First-principles data

Task: estimate the scalar-relativistic r²SCAN result for a neutral Sc atom interacting with a neutral Te atom in vacuum (lowest electronic state found, positive if the Te end is positive).
Answer: dipole moment (2 Å apart) -4.56 D and dipole moment (2.2 Å apart) -5.06 D

Task: estimate the rev-vdW-DF2 result for gaseous Sc(C5H7O3)3 (C5H7O3 has SMILES COC(=O)C=C(C)[O-]) (from the crystal with space group P-1, 2 formula units per primitive cell, hypothetical packing copied from the Al analogue).
Answer: dipole moment 2.52 D and mean Sc-O bond length 2.103 Å

Task: estimate the scalar-relativistic r²SCAN result for a neutral Zr atom interacting with a neutral Cd atom in vacuum (lowest electronic state found, positive if the Cd end is positive).
Answer: dipole moment (0.3 Å apart) -1.62 D, dipole moment (0.35 Å apart) -2.86 D, dipole moment (0.4 Å apart) -0.36 D, dipole moment (0.45 Å apart) -1.32 D, dipole moment (0.5 Å apart) -2.69 D and dipole moment (0.6 Å apart) -4.83 D

Q: What does ωB97M-V without VV10//ωB97X-D3(BJ) give for gaseous Co(EtCp)H (name: (ethylcyclopentadienyl)hydridocobalt)?
A: The dipole moment is 1.70 D.

Task: estimate the PBE0-D3(BJ) result for gaseous [SnF2]2.
Answer: dipole moment 0.03 D, HOMO energy -8.23 eV, calculated HOMO-LUMO gap 6.13 eV, zero-point energy 20.4 kJ/mol, standard entropy at 298 K 395 J/(mol K) and harmonic wavenumber of the strongest infrared band 392 cm-1

Q: What does PBE0-D3(BJ) give for gaseous Sc(mmp)3 (mmp: 1-methoxy-2-methyl-2-propoxo)?
A: The dipole moment is 2.42 D, the HOMO energy is -6.35 eV, the calculated HOMO-LUMO gap is 6.05 eV, the zero-point energy is 1254.5 kJ/mol, the standard entropy at 298 K is 750 J/(mol K) and the harmonic wavenumber of the strongest infrared band is 1012 cm-1.

Task: estimate the ωB97X-D3(BJ) result for gaseous Co(SiH2Cl)Cl.
Answer: dipole moment 3.21 D

Q: What does scalar-relativistic r²SCAN give for a neutral Co atom interacting with a neutral Lu atom in vacuum (lowest electronic state found, positive if the Lu end is positive)?
A: The dipole moment (0.7 Å apart) is 4.74 D, the dipole moment (0.8 Å apart) is 1.75 D, the dipole moment (0.9 Å apart) is 1.85 D, the dipole moment (1 Å apart) is 1.83 D, the dipole moment (1.1 Å apart) is 1.70 D and the dipole moment (1.2 Å apart) is 1.49 D.

Task: estimate the ωB97M-V without VV10//ωB97X-D3(BJ) result for gaseous NiFCl (name: chlorofluoronickel).
Answer: dipole moment 0.60 D

Q: What does PBE0-D3(BJ) give for gaseous Ca(OtBu)2?
A: The dipole moment is 1.17 D, the HOMO energy is -6.58 eV, the calculated HOMO-LUMO gap is 5.26 eV, the zero-point energy is 654.2 kJ/mol, the standard entropy at 298 K is 529 J/(mol K) and the harmonic wavenumber of the strongest infrared band is 1246 cm-1.

Q: What does ωB97M-V without VV10//ωB97X-D3(BJ) give for gaseous Te(vinyl)Cl (name: chloro(vinyl)tellurium)?
A: The dipole moment is 1.98 D.

Task: estimate the scalar-relativistic r²SCAN result for a neutral Na atom interacting with a neutral Ar atom in vacuum (lowest electronic state found, positive if the Ar end is positive).
Answer: dipole moment (1.5 Å apart) 2.46 D, dipole moment (1.6 Å apart) 2.64 D, dipole moment (1.8 Å apart) 2.86 D, dipole moment (2 Å apart) 2.91 D, dipole moment (2.2 Å apart) 2.81 D and dipole moment (2.4 Å apart) 2.59 D